According to r²SCAN+rVV10, the reaction Na-O + NH3 → Na-NH2 + H-O of one molecule with one Na-O bond in Na$_2$Si$_2$O$_5$ in the amorphous state (at one 2.27 Å bond picked for a low transition state, with the attacked Na bonded to 4 O, and the leaving O to 1 Si and 3 Na at angles of 88°, 120° and 139° to the bond, in the product) (remark: a learned potential made the glass; other bonds change too) has a Na···O separation of the attacked centre and the leaving atom of 4.00 angstrom, an interatomic distance from the attacked Na center to the N of the reacting molecule of 2.44 angstrom, a distance between the N of the molecule and the transferred H of 3.05 angstrom and a separation between the departing oxygen and the hydrogen being transferred of 0.97 angstrom.